{"formula": "tetragonal Sc4SbTe3", "sg": "I4/mmm, #139", "xc": "HSE12s", "density of states within about 0.4 eV of the Fermi energy [states/eV per atom]": 0.493}
{"formula": "Mo3S3Br", "sg": "R-3", "case": "neutral Mo-on-Br antisite, 28-atom cell, from the pure elements", "xc": "PET-OMat-S (machine-learned potential)", "defect formation enthalpy ΔH_f [eV]": 5.11}
{"formula": "tetragonal ZrNi5Al4", "sg": "P4/mmm, #123", "xc": "PET-OMat-S (machine-learned potential)", "minimum optical phonon frequency ω_min at the Γ point (imaginary modes negative) [cm⁻¹]": 81.46}
{"formula": "TiSi", "case": "film, in (010) orientation,, around 8 angstroms thick, outermost titanium swapped out for tantalum", "xc": "LDA", "electron work function [eV]": 4.21}